DFT results

## amorphous Ga2O3, O atom (neighbours Ga at 1.86 Å (which has 4 O), Ga at 1.86 Å (4 O), Ga at 1.93 Å (4 O)), defect-free, quenched sample 6
r²SCAN ΔSCF results
remark: not checked against measurements; a learned potential made the glass
O 1s core-level binding energy shift relative to the O average in the defect-free film: 0.63 eV

## indium zinc oxide (amorphous, 1 In per 1 Zn), O atom (neighbours Zn at 1.95 Å (which has 4 O), Zn at 1.96 Å (4 O), In at 2.10 Å (3 O), In at 2.51 Å (5 O); 2.86 Å from the defect) at an O vacancy (charge 0; the missing O was bonded to 1 In and 2 Zn; nearest metals In at 1.2 Å, Zn at 1.8 Å, Zn at 1.8 Å, In at 3.4 Å and Zn at 3.5 Å)
r²SCAN ΔSCF results
remark: not checked against measurements; a learned potential made the glass
O 1s core-level binding energy shift relative to the O average in the defect-free film: 0.03 eV

## indium zinc oxide (amorphous, 5 In per 1 Zn), O atom (neighbours In at 2.09 Å (which has 5 O), In at 2.12 Å (5 O), In at 2.24 Å (6 O), In at 2.50 Å (5 O); 2.54 Å from the defect) at interstitial H (charge -1; as H on metal; nearest metals In at 1.8 Å, In at 2.2 Å, In at 2.8 Å, In at 3.0 Å and In at 3.3 Å)
HSE06 ΔSCF on r²SCAN geometries results
remark: not checked against measurements; a learned potential made the glass; the structure isn't a minimum in HSE06; usually not the lowest form at this charge; without the cell's charged background, about 0.2 eV higher per unit of positive charge
O 1s core-level binding energy shift relative to the O average in the defect-free film: -0.23 eV

## hydroxylated α-cristobalite SiO2(101) (single silanols, 4.9 OH/nm²), O atom (in C8H21HfN2O2; bonded to C and Hf) of the adsorbed product of the step O-Hf(NEtMe)3* + glycol → O-Hf(NEtMe)2(OCH2CH2OH)* + HNEtMe (earlier: Hf(NEtMe)4 binds at O-H and loses NEtMe as HNEtMe), coverage 0.61 × 10¹⁴ cm⁻²
r²SCAN ΔSCF on r²SCAN+rVV10 geometries results
remark: not checked against measurements; the product may have lower forms
core-level O 1s binding-energy shift (relative to O bonded to H and C in gaseous glycol, a mean over 2 such atoms): -1.94 eV
initial-state part of the O 1s shift (relative to O bonded to H and C in gaseous glycol, a mean over 2 such atoms): 0.11 eV
final-state (screening) part of the O 1s shift (relative to O bonded to H and C in gaseous glycol, a mean over 2 such atoms): -2.05 eV

## Cl/Si(111) (1 ML, one Cl on each top Si), O atom (bonded to 2 Si of the surface) of reacted H2O2 (split into H2O (with no bond to the surface) and O (on Si)), coverage 0.87 × 10¹⁴ cm⁻²
HSE06 ΔSCF on r²SCAN+rVV10 geometries results
remark: not checked against measurements; other products may be lower
O 1s BE shift (ref. O bound to H and O in H2O2 gas): -4.15 eV

## amorphous Ga-Zn oxide (Ga:Zn = 1:2), O atom (neighbours Ga at 1.88 Å (which has 5 O), Zn at 1.97 Å (4 O), Zn at 1.98 Å (3 O), Zn at 1.98 Å (3 O); 2.61 Å from the defect) at an O vacancy (charge 0; the missing O was bonded to 1 Ga and 2 Zn; nearest metals Ga at 1.5 Å, Zn at 1.5 Å, Zn at 2.1 Å, Ga at 3.2 Å and Zn at 3.4 Å)
LAK ΔSCF on r²SCAN geometries results
remark: not checked against measurements; a learned potential made the glass
O 1s core-level binding energy shift relative to the O average in the defect-free film: -0.07 eV

## gallium zinc oxide (amorphous, 5 Ga per 1 Zn), O atom (neighbours Ga at 1.85 Å (which has 4 O), Ga at 1.94 Å (5 O), Zn at 2.08 Å (4 O); 2.45 Å from the defect) at interstitial H (charge -1; as H on metal; nearest metals Ga at 1.6 Å, Zn at 1.9 Å, Ga at 3.0 Å, Ga at 3.2 Å and Ga at 3.2 Å)
r²SCAN ΔSCF results
remark: not checked against measurements; a learned potential made the glass; usually not the lowest form at this charge; without the cell's charged background, about 0.2 eV higher per unit of positive charge
O 1s core-level binding energy shift relative to the O average in the defect-free film: -0.63 eV

## hydroxylated monoclinic HfO2(-111), with 2.3 terminal OH and 2.3 bridging OH per nm², O atom (in C4H13N2OZr; bonded to H and Zr) of the adsorbed product of the step O-Zr(NMe2)3* + H2O → O-Zr(NMe2)2(OH)* + HNMe2 (earlier: Zr(NMe2)4 binds at O-H and loses NMe2 as HNMe2), coverage 0.76 per nm²
r²SCAN ΔSCF on r²SCAN+rVV10 geometries results
remark: not checked against measurements; the product may have lower forms
O 1s core-level shift with respect to O bound to 2 H atoms in gaseous H2O: -3.27 eV
O 1s initial-state shift vs. O bound to 2 H in H2O(g): -0.19 eV
electronic relaxation part of the oxygen 1s XPS shift, referenced to O attached to 2 H in H2O vapour: -3.08 eV

## amorphous In-Ga-Zn oxide (In:Ga:Zn = 3:1:1), O atom (neighbours Zn at 2.12 Å (which has 4 O), In at 2.12 Å (4 O), In at 2.14 Å (4 O), In at 2.18 Å (6 O); 1.92 Å from the defect) at an O vacancy holding one H (charge +1; as H on metal; the missing O was bonded to 3 In and 1 Zn; nearest metals In at 2.1 Å, In at 2.2 Å, Zn at 2.2 Å, In at 2.4 Å and Ga at 2.9 Å)
HSE06 ΔSCF on r²SCAN geometries results
remark: not checked against measurements; a learned potential made the glass; without the cell's charged background, about 0.2 eV higher per unit of positive charge
O 1s core-level binding energy shift relative to the O average in the defect-free film: -0.04 eV

## all-amorphous Al2O3-on-SiO2 stack, O atom (bonded to 3 Al at 1.79 to 1.90 Å; 3.4 Å from the defect's centre; 3.8 Å into the amorphous Al2O3 from the other interface) at an O vacancy (charge +2; 4.4 Å into the amorphous Al2O3 from the interface) in a stack
HSE06 ΔSCF results
remark: atoms' shifts narrowly missed their lab check; one small model of the interface; includes a wider rearrangement of the stack
O 1s core-electron binding energy shift (ΔCEBE), zeroed at the interior average of the amorphous Al2O3 film without the defect: 1.18 eV

## ordered Hf0.5Zr0.5O2 (space group Pc), Hf-site Si next to Hf-site Ta, polar orthorhombic phase, Hf and Zr in alternate (001) planes, charge +1, atom: O with 1 Si at 1.70 Å, 2 Zr at 2.20 to 2.39 Å and 1 Hf at 2.79 Å, 1.7 Å from the defect
r²SCAN ΔSCF results
remark: such values missed their lab check
O 1s binding energy shift with respect to the corresponding site in the pristine bulk: 0.50 eV
O 1s core-level binding energy shift relative to the average over O sites in the perfect crystal: 0.73 eV
initial-state O 1s binding-energy shift with respect to the corresponding site in the pristine crystal: 0.32 eV
final-state contribution to the O 1s core-level shift relative to the same site in the perfect crystal: 0.18 eV

## metal-insulator-metal stack of monoclinic (010) HfO2 with (001) TiN electrodes, O atom (bonded to 4 Hf at 2.09 to 2.48 Å; 2.5 Å from the defect's centre; 4.2 Å into the monoclinic HfO2(010) from the electrode's outer plane) at an O vacancy (4.4 Å into the monoclinic HfO2(010) from the electrode's outer plane) in a stack
PBEsol ΔSCF on r²SCAN geometries results
remark: atoms' shifts narrowly missed their lab check; one small model of the interface; the stack has a lower, rebuilt form; the shift's zero is unsure by a few tenths of an eV
O 1s CLS vs. the average BE 3–5.5 Å from the metal in defect-free m-HfO2(010): 0.28 eV
O 1s initial-state BE shift relative to the average for atoms between 3 and 5.5 Å from the metal in pristine monoclinic HfO2(010): 0.43 eV
screening part of the O 1s XPS chemical shift, measured from the mean line position 3–5.5 Å away from the metal in (010)-oriented monoclinic HfO2 with the defect absent: -0.15 eV

## amorphous Ga-Zn oxide (Ga:Zn = 2:1), O atom (neighbours Ga at 1.86 Å (which has 4 O), Ga at 1.89 Å (4 O), Ga at 1.90 Å (4 O)), defect-free, quenched sample 8
LAK ΔSCF on r²SCAN geometries results
remark: not checked against measurements; a learned potential made the glass
O 1s core-level binding energy shift relative to the O average in the defect-free film: 0.51 eV

## all-amorphous ZrO2-on-Al2O3 stack, O atom (bonded to 1 Al at 1.82 Å and 2 Zr at 2.09 to 2.11 Å; 0.2 Å from the defect's centre; at the interface) at an O vacancy (charge +1; spin moment 1 μB; 0.1 Å into the amorphous Al2O3 from the interface) in a stack
r²SCAN ΔSCF on HSE06 geometries results
remark: atoms' shifts narrowly missed their lab check; one small model of the interface; the mean of any spin-split line; atoms move off their sites; the defect has rebonded away from its first site
O 1s core-electron binding energy shift (ΔCEBE), zeroed at the interior average of the amorphous ZrO2 film without the defect: 0.76 eV

## low-density amorphous InGaZnO4 (4.75 g/cm³), O atom (of those within 4 Å) whose 1s level changes most at an O vacancy holding one H (charge +1)
LAK ΔSCF on r²SCAN geometries results
remark: not checked against measurements; a learned potential made the glass; without the cell's charged background, about 0.2 eV higher per unit of positive charge; some sites include a lasting rearrangement of the glass
site-averaged O 1s CLS (24 sites, site BE minus mean O BE in the defect-free film): 0.27 eV
O 1s core-level binding energy shift relative to the O average in the defect-free film (minimum over 24 sites): -0.32 eV
maximum ΔE_B(O 1s) over 24 sites, referenced to the mean for O in the defect-free film: 0.83 eV

## all-amorphous HfO2-on-In2O3 stack, O atom (bonded to 1 S at 1.51 Å and 2 Hf at 2.27 to 2.35 Å; bonded to the added S; 1.5 Å into the amorphous HfO2 from the interface) at an O vacancy with added S (charge +6; 2.2 Å into the amorphous HfO2 from the interface) in a stack
HSE06 ΔSCF results
remark: atoms' shifts narrowly missed their lab check; one small model of the interface; includes a wider rearrangement of the stack
defect-induced shift in the O 1s binding energy of the same atom: 3.95 eV